First-principles data

r2SCAN run on CuGa4AlO8 (F-43m), neutral Ga vacancy, 28-atom cell (remark: doubtful: a missing or small moment may come from starting with too little spin, or none) finished: density of states N(E) averaged over approximately E_F ± 0.4 eV = 0.413 states/eV per atom
r²SCAN+rVV10 run on W4Mo (I4/m) finished: density of states N(E) averaged over approximately E_F ± 0.4 eV = 0.473 states/eV per atom